DFT results

crystal, system, functional, remark, result
m-HfO₂(-111) fluorinated to 18.3 F per nm², "ligand transfer F* + B(OCH3)3 → OCH3* + BF(OCH3)2, which hands OCH3 to a top Hf atom (originally bonded to 5 F and 3 O), surface unit cell of 1.31 nm²", HSE06-D3(BJ)//r2SCAN+rVV10, "not checked against measurements; the starting site has a lower form; the surface is metastable, as it has a lower form", "reactant adsorption energy before reaction (negative means binding) -0.90 eV; ΔEr between separated reactants and separated products, surface in its lowest-lying structure found -0.42 eV"
amorphous SiO2 with 4.1 OH per nm², "reaction O-H* + SiMe(NMe2)3 → O-SiMe(NMe2)2* + HNMe2 (first ligand exchange), 1.45 nm² cell", HSE06-D3(BJ)//r2SCAN+rVV10 with a ωB97M-V cluster correction, not checked against measurements; one patch of a glass that a learned potential made, "E_ads before reaction (negative = bound) -1.38 eV; reaction energy after byproduct desorption, relative to the separated reactants -1.53 eV; ΔE (separated reactants → adsorbed products, before desorption) -1.99 eV; desorption energy of the gas-phase product 0.46 eV"
bare α-Al2O3(0001), "reaction SiCl4 → SiCl3* + Cl* (dissociative adsorption), 1.37 nm² surface cell", RPBE//r2SCAN+rVV10, not checked against measurements, "E_ads before reaction (negative = bound) 0.15 eV; ΔE_rxn (separated reactants → product) -1.05 eV; energy of reaction from the separated reactants to the product, minimized over the sites tried -0.80 eV"
otherwise bare InN(11-20), "reaction NH3(g) + C2H5* → NH2* + C2H6(g) (exchange with a surface group; the molecule's H atom bonds to the surface group's C atom, and the rest of the molecule stays on the surface) at a surface In atom, neighbouring N site occupied by H, cell area 1.40 nm²", RPBE//r2SCAN+rVV10, not checked against measurements, "reactant adsorption energy (negative if bound) -0.98 eV; net reaction energy including product desorption, from separated reactants to separated products 0.01 eV; energy of reaction from isolated reactants to isolated products, at the best site identified -0.45 eV; reaction energy ΔE, separated reactants → adsorbed products (before desorption) 0.20 eV; desorption energy of the gaseous product -0.19 eV"
(110) MgF₂, "ligand transfer F* + SiCl4 → Cl* + SiFCl3, which hands Cl to a top Mg atom (originally bonded to 5 F), surface unit cell of 1.58 nm²", rev-vdW-DF2//r2SCAN+rVV10, not checked against measurements, "reactant adsorption energy before reaction (negative means binding) -0.57 eV; reaction energy before product desorption, relative to the separated reactants -0.14 eV"
H-terminated Ge(001)-(2×1) except at the reaction site, "reaction H2O(g) → OH* + H* (dissociative adsorption; OH goes to the Sn atom and H to the Ge atom) at the two atoms of one dimer (bare Ge and bare Sn), surface cell area 2.56 nm²", r2SCAN+rVV10, not checked against measurements, reactant adsorption energy (negative if bound) -0.61 eV; ΔE_rxn from the separated reactants to the product -1.05 eV
m-ZrO₂(-111) fluorinated to 18.0 F per nm², "ligand transfer F* + BBr3 → Br* + BFBr2, which hands Br to a top Zr atom (originally bonded to 5 F and 3 O), surface unit cell of 1.33 nm²", RPBE//r2SCAN+rVV10, "not checked against measurements; the starting site has a lower form; the surface is metastable, as it has a lower form", "reactant adsorption energy before reaction (negative means binding) 0.38 eV; reaction energy ΔE = E(separated products) − E(separated reactants) -0.01 eV; reaction energy before product desorption, relative to the separated reactants 1.60 eV"
dimerized silicon (100)-(2×1) with one Si–H bond per dimer atom, "reaction Si-H* + BCl3 → Si-Cl* + BHCl2 (ligand's swap with surface hydrogen), 1.18 nm² surface cell", HSE06-D3(BJ)//r2SCAN+rVV10 with a ωB97M-V cluster correction, not checked against measurements, "E_ads before reaction (negative = bound) -0.34 eV; reaction energy after byproduct desorption, relative to the separated reactants -0.28 eV; ΔE (separated reactants → adsorbed products, before desorption) -0.45 eV; desorption energy of the gas-phase product 0.17 eV"
(0001) LaF₃, "ligand transfer F* + Ga(NMe2)3 → NMe2* + GaF(NMe2)2, which hands NMe2 to a top La atom (originally bonded to 9 F), surface unit cell of 1.33 nm²", r2SCAN+rVV10, not checked against measurements, "reactant adsorption energy before reaction (negative means binding) -1.86 eV; reaction energy ΔE = E(separated products) − E(separated reactants) 1.15 eV; reaction energy before product desorption, relative to the separated reactants -0.36 eV; product desorption energy 1.51 eV"
"Si0.5Ge0.5(100)-(2×1), with one H on each dimer atom", "etch step H2O2(g) → H2O (near the surface, with no covalent bond to it) + O (on the site's neighbour Si and a further Ge), with the surface's Si-Ge parted (the first reaction of H2O2 near the Si-Si back bond of (*Ge)(*GeH)(*Si)SiH), near the site: one Si that starts bonded to Si at 2.36, Si at 2.36, Si at 2.39 and Ge at 2.41 Å, 1.22 nm² cell", HSE06-D3(BJ)//r2SCAN+rVV10, not checked against measurements; one random arrangement of the alloy, E_ads of the reactant (negative if bound) -0.27 eV; reaction energy ΔEr (product relative to isolated reactants) -4.06 eV
"Ge(111), with one F on each top Ge atom", "etch step (*Ge)2GeF2 + H2O(g) → (*Ge)GeF2(OH) + *GeH (H2O breaking the Ge-Ge back bond; once the site has reacted with 1 F2), 1.25 nm² cell", HSE06-D3(BJ)//r2SCAN+rVV10 with a ωB97M-V cluster correction, not checked against measurements; an adsorbed atom starts beneath the surface, E_ads of the reactant (negative if bound) -0.47 eV; reaction energy ΔEr (product relative to isolated reactants) 0.17 eV
(10-10) surface of β-Si₃N₄ terminated by NH₂ (4.5 nm⁻²) and NH (4.5 nm⁻²), "etch step (*N)SiF3 + H2O(g) → *NH + SiF3(OH)(g) (H2O breaking the last Si-N back bond; once the site has reacted with 2 HF; the site also has a dative bond to *NH2), 1.32 nm² supercell", HSE06-D3(BJ)//r2SCAN+rVV10 with a ωB97M-V cluster correction, not checked against measurements, E_ads of the reactant (negative if bound) -0.62 eV; reaction energy ΔEr (free reactants → free products) 0.02 eV
"β-Ga₂O₃(010), hydroxylated, terminal OH 5.8 nm⁻², bridging OH 5.8 nm⁻²", "reaction O-H* + AlMe3 → O-AlMe2* + CH4 (first ligand exchange), surface cell area 1.37 nm²", r2SCAN+rVV10, not checked against measurements, "reactant adsorption energy (negative if bound) -1.57 eV; net reaction energy including product desorption, from separated reactants to separated products -3.10 eV; energy of reaction from isolated reactants to isolated products, at the best site identified -3.17 eV; reaction energy ΔE, separated reactants → adsorbed products (before desorption) -3.30 eV; desorption energy of the gaseous product 0.20 eV"
amorphous Ta2O5 with 4.7 OH per nm², "reaction O-H* + Ta(NtBu)(NEt2)3 → O-Ta(NtBu)(NEt2)2* + HNEt2 (first ligand exchange), 1.27 nm² cell", RPBE//r2SCAN+rVV10, not checked against measurements; one patch of a glass that a learned potential made, "reactant adsorption energy (negative if bound) 0.53 eV; net reaction energy including product desorption, from separated reactants to separated products -1.04 eV; energy of reaction from isolated reactants to isolated products, at the best site identified -0.42 eV; reaction energy ΔE, separated reactants → adsorbed products (before desorption) -0.22 eV; desorption energy of the gaseous product -0.82 eV"
clean (110) surface of InP, "reaction N2H4 → NHNH2* + H* (dissociative adsorption), surface cell area 1.47 nm²", r2SCAN+rVV10, not checked against measurements, "reactant adsorption energy (negative if bound) -1.36 eV; ΔE_rxn from the separated reactants to the product -0.70 eV; energy change from the separated reactants to the product, at the best site located -0.81 eV"
clean InAs (110) facet, "reaction GeH4(g) → GeH3* + H* (dissociative adsorption; GeH3 goes to the In atom and H to the As atom) at two bonded surface atoms (bare In and bare As), surface cell area 1.57 nm²", HSE06-D3(BJ)//r2SCAN+rVV10, not checked against measurements, "reactant adsorption energy (negative if bound) -0.44 eV; ΔE_rxn from the separated reactants to the product -0.31 eV; energy change from the separated reactants to the product, at the best site located -0.67 eV"
hexagonal wurtzite ZnO(0001) surface hydroxylated with 5.6 bridge-bonded OH per nm², "reaction O-H* + InCp → O-In* + CpH (first ligand exchange), surface cell area 1.08 nm²", r2SCAN+rVV10, not checked against measurements; a bond of the adsorbed molecule has already changed; the polar slab has an unscreened field, reactant adsorption energy (negative if bound) -1.40 eV
amorphous-phase AlF₃, "ligand transfer F* + Hacac → acac* + HF, which hands acac to a top Al atom (originally bonded to 5 F), surface unit cell of 1.39 nm²", ωB97M-V//r2SCAN+rVV10, not checked against measurements; one site of one small amorphous model, "reactant adsorption energy before reaction (negative means binding) -2.19 eV; reaction energy before product desorption, relative to the separated reactants -1.05 eV; ΔEr between separated reactants and separated products, surface in its lowest-lying structure found -0.57 eV"
(10-14) NiCl₂, "ligand transfer Cl* + HBr → Br* + HCl, which hands Br to a top Ni atom (originally bonded to 5 Cl), surface unit cell of 1.44 nm²", r2SCAN+rVV10, not checked against measurements, "reactant adsorption energy before reaction (negative means binding) -0.40 eV; reaction energy ΔE = E(separated products) − E(separated reactants) -0.11 eV; reaction energy before product desorption, relative to the separated reactants 0.82 eV"
uncovered Co(0001) surface, "reaction GaMe3 → GaMe2* + Me* (dissociative adsorption), surface cell area 0.84 nm²", r2SCAN+rVV10, not checked against measurements, "reactant adsorption energy (negative if bound) -1.21 eV; ΔE_rxn from the separated reactants to the product -2.00 eV; energy change from the separated reactants to the product, at the best site located -2.12 eV"
adsorbate-free NiO(100), "ligand transfer O* + Hacac → O-H* + acac*, which hands acac to a top Ni atom (originally bonded to 5 O), surface unit cell of 1.38 nm²", ωB97M-V//r2SCAN+rVV10, not checked against measurements, reactant adsorption energy before reaction (negative means binding) -1.16 eV; ΔE from the separated reactants to the product -1.40 eV
otherwise hydrogen-terminated diamond(111), "reaction H(g) + CH3* → CH4(g) (abstraction by a radical) at a surface C atom, neighbouring C site occupied by H, cell area 0.88 nm²", HSE06-D3(BJ)//r2SCAN+rVV10, not checked against measurements, "reactant adsorption energy (negative if bound) -0.01 eV; net reaction energy including product desorption, from separated reactants to separated products -1.07 eV; reaction energy ΔE, separated reactants → adsorbed products (before desorption) -1.22 eV; desorption energy of the gaseous product 0.14 eV"
otherwise H-covered 3C-SiC(001)-2×1, "reaction SiCl2(g) + CH3* → CH2(SiHCl2)* (insertion in a surface bond) at a surface Si atom, neighbouring Si site occupied by H, cell area 1.52 nm²", rev-vdW-DF2//r2SCAN+rVV10, not checked against measurements, reactant adsorption energy (negative if bound) -0.38 eV; ΔE_rxn from the separated reactants to the product -1.57 eV
"bare cubic TaN(100), distorted", "reaction BH3 → BH2* + H* (dissociative adsorption), surface cell area 1.54 nm²", rev-vdW-DF2//r2SCAN+rVV10, not checked against measurements; its electronic state is in doubt; the ideal slab's distortion is peculiar to this cell, "reactant adsorption energy (negative if bound) -2.60 eV; energy change from the separated reactants to the product, at the best site located -1.88 eV"
(0001) surface of GaN with an F : top-Ga ratio of 3 : 4, "etch step *GaF + HCl(g) → *GaF-Cl + H (on 1 N), where Cl is shared with Ga (HCl splitting its H-Cl bond), initial first coordination shell of one Ga: F at 1.77 Å and N at 1.95, 1.97, 1.97 Å, in-plane cell area 1.05 nm²", RPBE//r2SCAN+rVV10, not checked against measurements; the polar slab has an unscreened field, reactant adsorption energy before reaction (negative means binding) -0.03 eV
OH-covered a-InGaZnO₄ with 6.9 OH sites per nm², "reaction O-H* + HfCp(NMe2)3 → O-Hf(C5H5)(NMe2)2* + HNMe2 (first ligand exchange), 1.16 nm² surface cell", r2SCAN+rVV10, not checked against measurements; one patch of a glass that a learned potential made, "E_ads before reaction (negative = bound) -2.61 eV; reaction energy after byproduct desorption, relative to the separated reactants -1.63 eV; energy of reaction ΔEr at the most favourable site studied (reactants and products both separated) -2.56 eV; ΔE (separated reactants → adsorbed products, before desorption) -2.32 eV; desorption energy of the gas-phase product 0.69 eV"
"zinc-blende ZnS(110), with one H₂S for each top Zn, a third of them split into SH and H", "reaction S-H* + AlMe3 → S-AlMe2* + CH4 (first ligand exchange), surface cell area 1.22 nm²", HSE06-D3(BJ)//r2SCAN+rVV10, not checked against measurements; the reference surface relaxed to a lower form, "reactant adsorption energy (negative if bound) -1.07 eV; net reaction energy including product desorption, from separated reactants to separated products -2.60 eV; reaction energy ΔE, separated reactants → adsorbed products (before desorption) -2.80 eV; desorption energy of the gaseous product 0.20 eV"
"hydroxylated rutile SnO2(110), with 4.7 terminal OH and 4.7 bridging OH per nm²", "reaction OH* + HCOOH → O2CH* + H2O (surface group's replacement), 1.29 nm² cell", rev-vdW-DF2//r2SCAN+rVV10, not checked against measurements; sensitive to the slab's thickness, "reactant adsorption energy (negative if bound) -0.64 eV; net reaction energy including product desorption, from separated reactants to separated products 0.11 eV; energy of reaction from isolated reactants to isolated products, at the best site identified -0.10 eV; reaction energy ΔE, separated reactants → adsorbed products (before desorption) -0.64 eV; desorption energy of the gaseous product 0.74 eV"